## intermetallic MoCr [Pm-3m, cubic]
LDA results
calculated VBM–CBM gap: 0.0 eV

## CoTeI, neutral Te-on-I antisite in a sheet, 36-atom cell, from the pure elements
HSE06 results
remark: doubtful: it includes the strain energy of another functional's geometry
E_form: 0.0 eV

## cobalt platinum nickel silicide CoPtNi2Si5 [P3m1, trigonal], (11-20) surface, 7.5 Å thick film
PBEsol results
work function: 4.9 eV

## intermetallic La2Zn2In3 [P21/m, monoclinic]
r2SCAN results
unit cell dimension a: 4.735 Å
unit cell dimension b: 7.437 Å
lattice constant c: 10.47 Å

## TiZr2GeO8 [Cmmm, orthorhombic]
PBEsol results
calculated VBM–CBM gap: 1.6 eV

## intermetallic Ba3SrMg4 [P4/mmm, tetragonal]
HSEsol results
near-Fermi-level density of states (DOS, window half-width ≈ 0.4 eV): 0.826 states/eV per atom

## intermetallic Ta2MoGa2 [P4/mbm, tetragonal], (100) surface, 13.4 Å thick film
r2SCAN results
near-Fermi-level density of states (DOS, window half-width ≈ 0.2 eV): 0.556 states/eV per atom

## IrNi3Se8 [P-3m1]
rVV10 results
formation enthalpy: -0.3 eV atom⁻¹

## intermetallic TiCoNi2Al2 [Cmmm, orthorhombic]
EAM (force field) results
remark: without LO-TO splitting
highest phonon wavenumber at q = 0 (without LO–TO splitting): 314 cm⁻¹

## intermetallic Nb5CrMn4 [P4/mmm, tetragonal]
HSE06 results
remark: doubtful: it includes the strain energy of another functional's geometry
formation enthalpy: 0.5 eV atom⁻¹

## intermetallic CaMgIn [P4/nmm, tetragonal], (100) surface, 8.9 Å thick film
MACE-MPA-0 (machine-learned potential) results
surface energy: 0.7 J/m^2

## tantalum tungsten molybdenum nitride TaW2MoN4 [P-6m2, hexagonal], (11-20) surface, 5.7 Å thick film
r2SCAN results
near-Fermi-level density of states (DOS, window half-width ≈ 0.2 eV): 0.456 states/eV per atom

## intermetallic NaBaHgBi [F-43m, cubic], V_Hg (q = 0), 32-atom host supercell, chemical potentials taken from the elemental phases
r2SCAN results
E_form: 0.3 eV

## intermetallic AgCu2Al2In2 [Amm2, orthorhombic]
PBEsol results
remark: doubtful: the cell and its end members may not have kept one structure
E_mix (ref. AgCu2Al4 and AgCu2In4, both I4mm): 62.64 meV atom⁻¹

## AuGeAs2 [I-42d, tetragonal], Ag_Au, 1 out of 8
HSE06 results
near-Fermi-level density of states (DOS, window half-width ≈ 0.4 eV): 0.356 states/eV per atom

## ZrSe2Br2 [P-1, triclinic], atomically thin sheet, 2-layer
r2SCAN+D3(BJ) results
energy of cleavage: 0.3 J/m^2

## mercury telluride HgTe [F-43m, cubic], Ni_Hg, 1 out of 16
r2SCAN+rVV10 results
energy of substitution: 0.7 eV

## bismuth sulfide Bi5S8 [F-43m, cubic], V_S (q = 0) (4-fold site), 26-atom host supercell, Bi-rich regime
PBEsol results
E_form: -0.7 eV

## CaRuO4 [I41], neutral Ca interstitial, 24-atom cell, from the pure elements
MACE-MPA-0 (machine-learned potential) results
E_form: -3.4 eV

## tetragonal TiMg2O4, Au_Mg (4-fold site), 1 out of 8
mBJ results
net spin magnetic moment per cell: 1 Bohr magnetons
highest spin magnetic moment among all atomic sites: 0.530 Bohr magnetons

## intermetallic Zr5RuCo4 [P4/mmm, tetragonal]
PBEsol results
Debye temperature from elastic wave velocities: 321.6 K
spin polarisation near the Fermi level: 9.10 %

## Sr4PtPd5P6 [Immm]
PBEsol results
near-Fermi-level density of states (DOS, window half-width ≈ 0.4 eV): 0.366 states/eV per atom

## rubidium lithium iodide Rb3Li2I5 [Immm, orthorhombic]
HISS results
calculated VBM–CBM gap: 4.8 eV

## intermetallic NbV4Mn5 [P4/mmm, tetragonal]
r2SCAN results
formation enthalpy: -0.1 eV atom⁻¹